Calculated properties

HgAsP (R3m), (11-20) surface, 3.5 Å film by HISS+SOC → average DOS within approximately ±0.2 eV of the Fermi level 0.373 states/eV per atom